DFT results

amorphous InGaZnO4, Zn atom (bonded to 4 O; 2.43 Å from the defect) at interstitial H (charge +1; as a hydroxyl; nearest metals Zn at 2.4 Å, In at 2.7 Å, In at 2.9 Å, Zn at 2.9 Å and In at 2.9 Å) | LAK on r2SCAN geometries (remark: such values missed their lab check; a learned potential made the glass; includes a lasting rearrangement of the glass) | C_Q(⁶⁷Zn) 10.1 MHz